Simulation summary

We ran scalar-relativistic CCSD(T) on an isolated neutral Se–Ag atom pair (pair energy minus the sum of the isolated-atom energies, lowest state found) (remark: not checked against measurements) and found that its interaction energy (1 Å apart) is 178.2 eV, its interaction energy (1.1 Å apart) is 109.8 eV, its interaction energy (1.2 Å apart) is 68.45 eV, its interaction energy (1.3 Å apart) is 42.80 eV, its interaction energy (1.4 Å apart) is 26.66 eV and its interaction energy (1.5 Å apart) is 16.30 eV.
We ran HSE06-D3(BJ)//r2SCAN+rVV10 on the reaction [C4H9O]* + Ru(tmm)(CO)3 → [C4H9O]Ru(tmm)(CO)2* + CO (Ru(tmm)(CO)3 = tricarbonyl(trimethylenemethane)ruthenium) at a full inhibitor layer of butanal (bound by butanal + H* → C4H9O*; 3.0 per nm²), less one molecule per cell, on hydroxylated monoclinic ZrO2(-111), with 4.5 bridging OH per nm² (1.33 nm² cell) (remark: not checked against measurements) and found that its reaction energy (from the separated reactants to the adsorbed products) is 0.58 eV.
We ran PBE0-D3(BJ)//ωB97X-D3(BJ) on the gas-phase dissociative electron attachment e⁻ + InMe3(py) → InMe3⁻ + pyridine (py: pyridine) (remark: not checked against measurements) and found that its thermochemical threshold energy at 0 K is 0.46 eV.
When Mo(110) under a methylated silica monolayer that faces it with 2 methyl groups and 2 hydroxyl groups per Si8O12 cell (a proxy for a low-k dielectric) is calculated with RPA (remark: not checked against measurements; an idealized interface; sensitive to the k-points), the work of adhesion is 0.126 J/m².
We ran PBEsol on Al [Fm-3m, no. 225] ((100) equi-biaxial tensile straining with free Poisson relaxation perpendicular to the plane) and found that its mean in-plane true stress (at 9.5% biaxial strain) is 6.26 GPa and its mean in-plane true stress (at 10% biaxial strain) is 5.89 GPa.
We ran PBEsol on vacancy-compensated Ga-doped Zn0.67Mg0.33O in the layered hexagonal phase, kept flat, with 12.5% Ga and 6.25% vacancies per cation site (fully relaxed Zn23Mg16Ga6O48 supercell, one special quasi-random structure) (remark: not checked against measurements) and found that its lattice constant a is 3.441 Å and its lattice constant c is 4.322 Å.
We ran r²SCAN on polar orthorhombic (Pca21) HfO2 with Al on 6.25% of the cation sites and compensating vacancies on 1.56% of the O sites (clamped to the polar phase's (111) plane at -1% biaxial strain, in its own lowest orientation, one quasi-random Hf30Al2O63 cell) (remark: not checked against measurements) and found that its energy relative to the polar Pca21 film is 0.0 meV per formula unit.
We ran RPBE on r2SCAN geometries on Mg migration by the vacancy mechanism in WC [P-6m2] (on W's site, paired with a vacancy of W) (remark: the same calculation in r2SCAN missed its lab check; may not be converged with the cell's size) and found that its activation energy of diffusion at a fixed vacancy concentration is 2.71 eV.
We ran LAK on r2SCAN geometries on a Zn atom (bonded to 4 O at 1.90 to 2.01 Å) in a-InZnO (In:Zn = 1:1) (undefected host, quenched structure no. 3) (remark: such values missed their lab check; a learned potential made the glass) and found that its quadrupole coupling C_Q of ⁶⁷Zn is -16.0 MHz.
When S-alloyed anatase TiO2 with 1 S on the O sublattice per 8 formula units (stress-free, space group P1, the ideal anatase cell's axes a ≤ b) is calculated with PBEsol on r2SCAN+rVV10 geometries (remark: this method missed its lab check; functionals give different space groups), the optical permittivity along a is 6.90, the optical permittivity along b is 7.57 and the optical permittivity along c is 6.77.
When gaseous VF3 (name: vanadium trifluoride) is calculated with ωB97M-V without VV10//ωB97X-D3(BJ), the dipole moment is 0.68 D.
We ran transition-state theory on r2SCAN+rVV10 on methoxo(methyl)bis(methylcyclopentadienyl)hafnium adsorbed on a full inhibitor layer of 3-hexyne (bound by hexyne → C6H9* + ½ H2; 3.4 per nm²) on bare W(110) (1.48 nm² cell) (remark: not checked against measurements; with estimated vibrations) and found that its Arrhenius activation energy of molecular desorption (250 °C) is 0.63 eV, its log10 of the prefactor of molecular desorption in s⁻¹ (250 °C) is 18.8, its log10 of the rate constant of molecular desorption in s⁻¹ (150 °C) is 11.3 and its log10 of the rate constant of molecular desorption in s⁻¹ (250 °C) is 12.7.
When the reaction Ru(EtCp)(dmpd)* + O* → Ru(CH3C(CH)CHC(CH2)CH3)(EtCp)* + OH* on Ru(10-15) (dmpd: 2,4-dimethylpentadienyl) is calculated with harmonic transition-state theory on r2SCAN+rVV10//rev-vdW-DF2 (remark: the same calculation in rev-vdW-DF2 missed its lab check on barriers; a lower minimum lies just before the saddle), the log10 of the forward rate constant in s⁻¹ (200 °C, per site at unit coverages) is 12.5, the log10 of the forward rate constant in s⁻¹ (300 °C, per site at unit coverages) is 12.5 and the log10 of the forward rate constant in s⁻¹ (400 °C, per site at unit coverages) is 12.5.
When Ge–H cleavage of GeH(GeH3)2-H by OH⁻ (germanium cluster model, aqueous) (explicit solvation by 3 extra waters, 1 molar etchant, direct channel, not via an adduct) is calculated with r2SCAN-D4/SMD//B3LYP-D4 (remark: this method missed its lab check), the Gibbs energy of the reactant complex relative to the separated reactants (25 °C) is 33.8 kJ/mol, the Gibbs energy of the intermediate relative to the separated reactants (with the bond broken and a new group on the center, 25 °C) is 107.4 kJ/mol, the Gibbs energy of the second transition state relative to the separated reactants (H transfer, 25 °C) is 104.6 kJ/mol and the Gibbs energy of the product complex relative to the separated reactants (25 °C) is 13.6 kJ/mol.
When the gas-phase formation of Ga(C2H5)2Cl and SiH2ClCH2CH3 from Ga(C2H5)3 and SiH2Cl2 via ligand exchange is calculated with ωB97X-D3(BJ), the activation entropy at 298 K and 1 bar (from separated reactants, singlet path) is -199.1 J/(mol K) and the zero-point contribution to the activation enthalpy (from separated reactants, singlet path) is 9.0 kJ/mol.
When a free-standing (112) slab, 0.46 nm thick, of TiAl3 [I4/mmm, no. 139] (D022 structure, 2 atomic layers, 300 K, current along [11-1]) is calculated with PBEsol on rescaled r2SCAN geometries (remark: not checked against measurements; functionals differ widely on its moments), the ballistic conductance per width is 2.43 G₀/nm, the ballistic conductance per cross-sectional area is 0.412 ×10¹⁵ S/m², the ratio to the bulk's ballistic conductance per area is 0.801 and the ratio to the bulk's conductivity (at the same constant relaxation time) is 0.714.
When the reaction C4H10O3P* + H2 → BuPO3H2 + H* at a full inhibitor layer of butylphosphonic acid (bound by BuPO3H2 + OH* → PC4H10O3* + H2O; 5.6 per nm²) on Cu2O(100) with 5.6 bridging OH per nm² (a model of copper's native oxide) (1.43 nm² cell) is calculated with r2SCAN+rVV10, the zero-point correction to the transition-state energy (relative to the separated reactants) is 0.05 eV.
We ran r²SCAN on the I1 stacking fault on (0001) in ZnO [P63mc] (under 3% compressive strain along the plane's normal, counting the work against that constant stress) and found that its expansion normal to the fault is 0.016 Å and its step in an electron's potential energy across the fault (going towards the cation face) is -0.115 eV.
When B-site Ta in h-BN is calculated with r2SCAN+rVV10 with HSE06 band edges (remark: spin-orbit coupling matters here, and is left out; less sure for a partly filled d or f shell; the host's gap may be too narrow), the transition level above valence band (+1/0) is 3.07 eV, the transition level below conduction band (+1/0) is 2.44 eV, the transition level above valence band (0/-1) is 4.45 eV and the transition level below conduction band (0/-1) is 1.07 eV.
When a Ga atom (bonded to 4 O; 2.59 Å from the defect) at interstitial H (charge +1; as a hydroxyl; nearest metals Ga at 2.3 Å, In at 2.6 Å, Ga at 2.6 Å, Zn at 2.7 Å and Ga at 2.9 Å) in InGaZnO4 with an amorphous structure is calculated with r²SCAN (remark: not checked against measurements; a learned potential made the glass; without the cell's charged background, about 0.2 eV higher per unit of positive charge; with the core hole its sign may differ), the initial-state Ga 1s binding-energy shift (relative to its element's mean in the defect-free film) is 0.30 eV and the initial-state Ga 1s binding-energy shift (relative to the same atom without the defect) is 0.21 eV.
We ran ωB97M-V//ωB97X-D3(BJ) on the reactant complex for the gas-phase reaction of MoOF4 with Si(OH)(OSiH3)3 to form Mo(OSi(OSiH3)3)(OH)F4 (singlet; second reactant: a molecular model of a lone silanol; surface modeled: silica) (remark: not checked against measurements) and found that its enthalpy at 298 K relative to the separated reactants is -33.7 kJ/mol.
When an O atom (bonded to 2 In and 2 Zn at 2.05 to 2.19 Å) in amorphous multicomponent oxide with In, Ga and Zn cations in a mole ratio of 1:2:1 (undefected host, quenched structure no. 4) is calculated with r²SCAN (remark: such values missed their lab check; a learned potential made the glass; the sign means little, as η is near 1), the quadrupole coupling C_Q of ¹⁷O is -1.97 MHz and the field-gradient asymmetry η is 0.94.
We ran HISS on a dangling bond of N3≡Ga• type near the SiO2 interface with both polar faces of GaN (0.7 Å into the GaN from interface 1, the Ga face, (0001), of GaN against SiO2, total charge 0, reaction: Ga-H + H2O → Ga-OH + H2) (remark: one path at one site in one model; the molecule starts bonded to another atom; an end point may not be fully relaxed; the path dips below its end; not checked against measurements) and found that its reaction energy (final less initial state) is 2.40 eV.
We ran r²SCAN on Ti substituting for Co at the coincidence interface of Si-terminated CoSi2(111) with β-Si3N4(0001) (0.49 nm² of interface per solute atom, surface cell ratio 4:1, relative rotation 0°, residual Si3N4 strain -1.2% / -1.2%) (remark: not checked against measurements; an idealized interface, with no sites tried inside the Si3N4; the fracture surfaces are metastable) and found that its free-surface segregation energy from a substitutional site in bulk CoSi2 (negative if bound) (solute on the CoSi2 fracture surface) is -0.44 eV.